DFT results

| Compound | Symmetry | System | Method | Remark | Result |
|---|---|---|---|---|---|
| NbC | Fm-3m | Zr migration by the vacancy mechanism, on Nb's site, paired with a vacancy of Nb | r²SCAN | not checked against measurements; activation energies built on it missed their lab check | activation energy for migration in three dimensions 4.96 eV; highest transition-state energy among the impurity hops, referenced to the ground-state impurity–vacancy complex 4.96 eV |
| MoP | P-6m2 | Ge migration by the vacancy mechanism, on P's site, paired with a vacancy of P | optB86b-vdW on r2SCAN geometries | not checked against measurements; activation energies built on it missed their lab check | activation energy for migration within the (001) plane 1.90 eV; upper limit on the migration energy for diffusion in all three dimensions 4.12 eV; highest transition-state energy among the impurity hops, referenced to the ground-state impurity–vacancy complex 1.79 eV |